Simulation summary

Formula & Symmetry & Theory & Result \\
\hline
In4Bi2SbSe & I-42m & PBEsol & mean atomic volume 36.0 Å3/atom \\
In$_2$Ga$_2$PSbAs$_2$ & No. 6 & HSE06 & theoretical E$_{gap}$ 0.53 eV \\
CdY$_3$N & No. 47 & r²SCAN & formation energy -0.89 eV atom⁻¹ \\
RbK₂TeH & P4/mmm & MACE-MPA-0 (machine-learned potential) & frequency of the lowest Γ-point optical mode (negative values denote imaginary frequencies) 51.46 cm⁻¹ \\